{"compound": "TiCuAl intermetallic", "space_group": "#156", "system": "(11-20) facet, 6.9 Å slab", "method": "rev-vdW-DF2", "work function [eV]": 3.93}